Simulation summary

crystal, system, method, remark, result
dissociation of adsorbed CH into C* and H* on Mo(110), -, r2SCAN+rVV10//rev-vdW-DF2, not checked against measurements, reaction energy at infinite separation of the adsorbed species -0.03 eV
RuOF2* → RuOF* + F* on Ru(0001), -, r2SCAN+rVV10//rev-vdW-DF2, "this method puts whole depositions too far uphill; may be bound too weakly, as this method favours another spin", reaction energy at infinite separation of the adsorbed species -0.16 eV
amorphous SiO2 with 4.1 OH groups per square nanometer, "reaction O-H* + O-Zr(NEtMe)3* → (O)2Zr(NEtMe)2* + HNEtMe (later ligand exchange; following O-H* + Zr(NEtMe)4 → O-Zr(NEtMe)3* + HNEtMe; the grafted Zr is bonded to one O of the surface), 1.45 nm² surface cell", r2SCAN+rVV10, not checked against measurements; one patch of a glass that a learned potential made, reaction energy to the separated products at the best site found -0.11 eV